clean (0001) surface of ruthenium, band of the umbrella of CH3 bonded to Ru and Si (2 modes per cell) at the reacting site after the step SiHMe3 → SiMe3* + H*, in-plane cell area of 1.0 nm² by rev-vdW-DF2 (remark: not checked against measurements; the product may have lower forms) → infrared intensity per cell for polarization perpendicular to the surface 1.7 km/mol
zircon-type HfSiO4, substitutional yttrium on the hafnium site adjacent to a silicon-on-hafnium antisite defect, charge 0, spin 1/2, about Cs symmetry, nucleus: Si with 5 O at 1.72 to 1.83 Å and 1 Si at 2.51 Å, part of the defect, 2.72 Å from the atom with the most spin by DD-PBE0 on HSE06 geometries (remark: a lower, rearranged state exists; the isotropic part lacks core polarization) → isotropic hyperfine constant a(²⁹Si) 0.12 MHz, axial spin-dipolar term b of the ²⁹Si A-tensor (A∥ = a_iso + 2b) -0.55 MHz
β-Ga2O3, substitutional zinc on the gallium site adjacent to substitutional tin on the gallium site, minimum-energy configuration at every charge state by HSEsol (remark: the supercell may bias an open shell's anisotropy; not checked against measurements) → lowest diagonal component of the elastic dipole tensor in its principal axes, for charge state +1 and a Fermi level at the valence band edge (positive if it swells the crystal) 9.3 eV, intermediate principal component of the defect elastic dipole in charge state +1, Fermi energy at the valence-band maximum, positive for a defect that expands the host 11.7 eV, most positive principal value of the elastic dipole tensor for charge state +1, Fermi level pinned at the VBM (positive for an expansive defect) 12.7 eV
non-crystalline In-Zn oxide of metal composition In:Zn = 1:1, O atom (bonded to 3 In and 1 Zn; 3.85 Å from the defect) at interstitial H (charge -1; as H on metal; nearest metals Zn at 1.6 Å, In at 2.0 Å, In at 2.7 Å, Zn at 2.7 Å and Zn at 2.8 Å) by DFT (r2SCAN) (remark: not checked against measurements; a learned potential made the glass; usually not the lowest form at this charge; includes a lasting rearrangement of the glass; without the cell's charged background, about 0.2 eV higher per unit of positive charge; with the core hole its sign may differ) → initial-state O 1s core-level shift (CLS) from the mean O binding energy in the defect-free film -0.65 eV, O 1s BE shift (initial state only, same atom, defective minus pristine) -0.26 eV
β-Si3N4(0001) covered with NH2 (6.0 nm⁻²) and NH (6.0 nm⁻²), band of the antisymmetric Hf-N stretch of NH2 bonded to Hf (mixed with the motion of the slab's own bonds; the higher in wavenumber of 2 such; one mode per cell) at the reacting site after the step N-H* + N-Hf(NH2)3* → (N)2Hf(NH2)2* + NH3 (earlier: HfCl4 binds at N-H and loses Cl as HCl, then NH3 replaces the grafted group's Cl with NH2, releasing HCl (three times)), in-plane cell area of 1.5 nm² by r²SCAN+rVV10 (remark: such values missed their lab check in r2SCAN+rVV10; the product may have lower forms; less sure, as it couples to atoms that were held) → harmonic frequency 557 1/cm
the aqueous cleavage of the Si-N bond of Si(CH3)(NH2)2-NHSiH3 (a cluster model of SiCN) by H2F3⁻, 3 further explicit waters, etchant at 1 mol/L, associative path by LC-ωPBE-D3(BJ)/SMD//B3LYP-D4 (remark: this method missed its lab check) → free energy of the pre-reaction complex with respect to the isolated reactants at 25 °C -11.0 kJ/mol, Gibbs energy of activation Δ‡G for TS1 measured from the isolated reactants (formation of the Si-F bond, 25 °C) 15.7 kJ/mol, Gibbs free energy at 25 °C of adduct intermediate Int1 referenced to the infinitely separated reactants -34.0 kJ/mol, Gibbs free energy of TS2 (2 H transfers) relative to the separated reactants at 25 °C -23.1 kJ/mol, Gibbs free energy of the second intermediate (adduct) relative to the separated reactants at 25 °C -44.6 kJ/mol, Gibbs free energy of TS3 (Si-F bond formation) relative to the separated reactants at 25 °C -5.1 kJ/mol
polar orthorhombic (Pca21) ZrO2 with Y on 12.5% of the cation sites and compensating vacancies on 3.12% of the O sites, (001) film at +2% biaxial strain, one quasi-random Zr28Y4O62 cell, uniform polarization reversal with the polar and spacer layers swapping roles by r²SCAN+rVV10 (remark: not checked against measurements; a more distorted form of the stress-free polar phase is lower) → polarisation switching barrier 17.2 meV per formula unit, E_reversed − E_initial (dopants fixed in place) 14.9 meV per formula unit, ½ΔP on switching, c-axis component 37.8 μC/cm2
a single Al adatom on Al(111) with Cu in a quarter of its top layer by DFT (PBEsol) (remark: not checked against measurements; the added element's arrangement is assumed) → lowest-barrier direction's hop activation energy 0.815 eV, Ea (exchange mechanism, adatom with surface atom) 0.338 eV